Simulation summary

Heusler Co2MnGa; r2SCAN; minimum cobalt–gallium bond distance d_min 2.46 angstrom; minimum cobalt–manganese bond distance d_min 2.46 angstrom